Calculated properties

formula, space group, theory, E(VB) − E(VB−1) [eV]
Ca2 Pb1 S4 Sn1, "P2/m, No. 10", r2SCAN, 0.92
K1 Nb1 S6, "Cc, No. 9", r2SCAN, 0.04
Cu1 Ga1 Mo2 O8, "C2/c, No. 15", r2SCAN, 0.05
Cl6 Li1 Pb1 Y1, "P-31c, No. 163", r²SCAN+rVV10, 0.44
Br5 Cs1 Sn2, "I4/mcm, No. 140", r²SCAN+rVV10, 0.00
C7H6N4O2, "P21/c, No. 14", r²SCAN+rVV10, 0.00
C9H9Br3, P-1, r²SCAN+rVV10, 0.00
C2 Li2, "Immm, No. 71", r2SCAN, 0.82